DFT results

Calculations on a Si dangling bond (backed by two Si and one Ge) near the interface of nitrided SiO2 on Si0.75Ge0.25(110) strained to Si (0.9 Å into the Si0.75Ge0.25 from interface 2, total charge 0, reaction: Si• + H2 → Si-H + H) with DFT-r2SCAN (remark: one path at one site in one model; the same calculation in HSE06 missed its lab check) yield a reaction energy at infinite separation of reactants and products of 1.24 eV.

Calculations on an unsaturated bond on a Ge atom bonded to three other Ge atoms, close to the interface of GeO2 on Ge(001) (1.5 Å into the Ge from interface 2, total charge 0, reaction: Ge• + H2 → Ge-H + H) with DFT-HSE06 (remark: one path at one site in one model; not checked against measurements) yield a reaction energy at infinite separation of reactants and products of 1.72 eV.

With r2SCAN+rVV10, we obtain for a Si dangling bond (backed by three Si, a model of the Pb1 centre) near the interface of interface model 2 of SiO2 on Si(001) (1.1 Å into the Si from interface 2, total charge 0, reaction: Si• + HF → Si-F + H) (remark: one path at one site in one model; an end point may not be fully relaxed; not checked against measurements) a reaction energy at infinite separation of reactants and products of 0.35 eV.

With HISS, we obtain for a Si dangling bond (backed by three Si, a model of the Pb1 centre) near the interface of Si4O5N2/Si(001) (1.0 Å into the Si from interface 2, total charge 0, reaction: Si• + H2 → Si-H + H) (remark: one path at one site in one model; the same calculation in HSE06 missed its lab check) a reaction energy at infinite separation of reactants and products of 1.12 eV.